GaBr2I (C2/m), at 6 GPa
functional: DD-PBE0
calculated smallest valence-to-conduction band gap at the same k-point: 3.954 eV

Cs2 Hg1 Na2 Sb2 (R-3m)
functional: PET-MAD-S 1.6 (machine-learned potential)
atomic volume: 45.3 Å3/atom

monoclinic Ba2BiTaO6, +2% [100] uniaxial strain, lateral dimensions fixed
functional: PBEsol
remark: without LO-TO splitting
highest Γ-point phonon frequency: 747 cm-1

Li1 Pt3 Sb4 Sr2 (P-4m2)
functional: PET-OMAD-S (machine-learned potential)
heat of formation: -0.79 eV per atom